Computed values

r2SCAN on r2SCAN+rVV10 geometries run on α-cristobalite SiO2(101) surface with 4.9 single silanol groups per nm², C atom (in C8H17N2Ni; bonded to 2 N and C) of the adsorbed product of the step O-H* + Ni(iPr-amd)2 → O-Ni(iPr-amd)* + HiPr-amd (iPr-amd = N,N'-diisopropylacetamidinato), coverage 0.61 per nm² (remark: the product may have lower forms) finished: ground-state partial charge on C from Bader analysis = 1.21 e